alpha-silicon nitride (space group #159), P dopant on a N site, at the 6c position, 3 × Si at ⟨d⟩ = 1.73 Å | hybrid DFT (HSE06) | minimum P–Si interatomic distance in charge state -2 2.08 Å | P displacement from the ideal lattice site, charge state -2 0.51 Å
beta-molybdenum disilicide (space group #180), P in an interstitial position | hybrid DFT (HSE06) (remark: this charge state isn't settled) | minimum P–Si interatomic distance in charge state -3 2.05 Å
Si2ON2 (space group Cmc21), P on N's site | hybrid DFT (HSE06) (remark: this charge state isn't settled) | minimum P–Si interatomic distance in charge state -3 2.09 Å | P displacement from the ideal lattice site, charge state -3 2.31 Å